Calculated properties

Task: estimate the r2SCAN result for SrCe₂ZnN₄ (space group Cmcm).
Answer: formation energy per atom -1.24 eV/atom

Task: estimate the r2SCAN result for Sc₃Ni₄Zn₄ (space group Immm).
Answer: average Bader charge of Sc 1.58 e, average Bader charge of Ni -0.97 e and average Bader charge of Zn -0.21 e

Q: What does r²SCAN+U+rVV10 shifted to the HSE06 gap give for CaCr₂F₁₂ (space group P-1)?
A: The direct absorption onset at α = 1 μm⁻¹ is 2.89 eV, the calculated onset energy in excess of the band gap Eg is 0.08 eV, the direct absorption onset at α = 10 μm⁻¹ is 4.63 eV, the α_direct at λ = 589 nm is 0.00 per μm and the theoretical maximum power conversion efficiency of a 0.5 μm thick solar cell from direct absorption is 3.9 %.

Q: What does r²SCAN+rVV10 give for OsHCl₆ (space group P-1)?
A: The density of states effective mass for electrons is 4.4 mₑ, the effective density of states at the conduction band edge at 300 K is 2.3e+20 cm⁻³, the E(next same-spin CB) − E(lowest CB) is 0.10 eV, the hole effective mass is 3.1 mₑ, the hole DOS effective mass is 4.8 mₑ and the effective valence band density of states (300 K) is 2.7e+20 cm⁻³.